| Compound | Symmetry | Case | Functional | Remark | Result |
|---|---|---|---|---|---|
| HfZr2TiSe8 | #12 | - | PET-OMat-S (machine-learned potential) | doubtful: it includes the strain energy of another functional's geometry | excess enthalpy over a mechanical mixture of R-3m Hf3TiSe8 and R-3m Zr3TiSe8 0.066 meV/atom |
| Ir2PdZn4 | I4/mmm | neutral Pd vacancy, 28-atom cell | r2SCAN | - | mean outward displacement of first-shell atoms from the defect site -0.087 angstrom; max. displacement of host atoms 0.087 angstrom |
| Ag2Te2Se | #2 | P_{Te}, sublattice concentration 1/14 | HSE06 | - | density of electronic states g(E) within roughly 0.4 eV on either side of the Fermi level 0.414 states/eV per atom |
| Cu2HgGeSSe3 | Cm | (010) surface, 4.0 Å film | HSE12s | - | electron affinity (EA) 4.45 eV |
| YTlSeTe(11-20) slab | #187 | 10.5 Å thick film | PET-OMAD-S (machine-learned potential) | - | γ_surf 0.53 J m⁻² |
| ordered Ga0.6Al0.4P(1 0 0) slab | #44 | 3.9 Å thick film | HSE06 | - | computed band gap 2.84 eV |
| Y2BiTe | #166 | - | HSE06 | - | computed band gap 0.00 eV |
| ordered Na0.125Li0.875 | #229 | - | PBEsol | - | cell volume per atom 22.3 Å³/atom |
| Ba2VO4 | P21/c | Se substituting for O (site 3 of 4), 1 in 16 | r2SCAN+rVV10 | doubtful: it includes the strain energy of another functional's geometry | substitution energy 3.15 eV |
| Tl2SeBr6 | I4/m | neutral Tl vacancy, 36-atom cell, from the pure elements | r2SCAN | - | formation energy E_f 3.05 eV |
| TiS3 | P21/m | Be substituting for S (site 3 of 3), 1 in 24 | r2SCAN+rVV10 | - | unit-cell edge length a 4.944 angstrom; unit-cell parameter b 3.378 angstrom; c 8.724 angstrom; ⟨dNN⟩ (dopant site, 4-fold coordination) 2.172 angstrom; change in average atomic volume -2.810 % |
| PtNi5Al6(0 1 0) slab | #65 | 12.3 Å thick film | HISS | - | density of electronic states g(E) within roughly 0.2 eV on either side of the Fermi level 0.299 states/eV per atom |
| Mg3VO4 | Cmmm | - | EV93 | - | largest local magnetic moment (spin contribution) 2.494 μ_B |
| VMo2B2 | P4/mbm | (101) surface, 9.6 Å film | PBEsol | - | computed band gap 0.00 eV |
| Ba2CoN2 | - | slab model of the (001) surface, ≈13-Å-thick layer with the outermost N substituted by O, indices in the ordered crystal's lattice basis | HSE06 | - | IP 1.34 eV |
| CdSnO3(0 1 0) slab | #11 | 8.1 Å thick film | r2SCAN | - | electron affinity (EA) 4.83 eV |